According to PBEsol, MoPtGa (Cmmm) has a mean atomic volume of 15.0 A^3/atom.

According to PBEsol, RuCoCuAl (P4mm) (shear strain of +3% between the [001] and [110] directions) has a DOS within ~0.2 eV of EF of 1.170 states/eV per atom, a mean Fermi speed of 2.582 10⁵ m/s, a spin polarisation of the electronic states near the Fermi level of -38.68 %, a highest spin moment of any atom of 1.054 μB, a strain energy per atom of 5.144 meV atom⁻¹ and a shearing stress (τ) of 4.556 GPa.

At the HSE06+D3(BJ) level, Bi2S2Te (R3m) shows a computed energy gap of 0.95 eV.

According to PET-OMat-S (machine-learned potential), B6As5Sb (Pm) (remark: without LO-TO splitting) has a top zone-centre optical mode of 713 cm-1.